alpha-alumina, point defect Re$_{\mathrm{Al}}$, minimum-energy configuration at every charge state by DD-r2SCAN (remark: not checked against measurements) → relaxation volume ΔV$_{rel}$ of the -1 charge state, Fermi energy at the valence band edge 10.3 Å^3, defect relaxation volume in charge state -1 at E$_F$ = E$_{CBM}$ 2.2 Å^3